DFT results

formula & space group & case & method & lowest optical phonon at the zone centre (negative if imaginary) [cm⁻¹] \\
\hline
Zn$_2$HgSeTe$_2$ & #156 & under 2 GPa & Stillinger-Weber (force field) & 40.31 \\
NbKO$_2$S & #99 & - & MACE-MPA-0 (machine-learned potential) & 84.18 \\